Computed values

[RPBE ΔSCF on r2SCAN+rVV10 geometries] clean (111) surface of rhodium, surface Rh atom (bonded to 9 Rh, and to Al of the adsorbate; level with the adsorbate-free surface's top heavy atom) beside reacted AlHMe2 (split into C2H6Al (on Rh) and H (on Rh)), θ = 1.01 nm⁻² (remark: its lab check passed, but had no case like this; other products may be lower): Rh 3d5/2 core-level binding energy relative to EF (calibrated against one experimental peak) = 306.83 eV, binding energy offset of the rhodium 3d5/2 photoemission peak from the substrate's own peak = -0.39 eV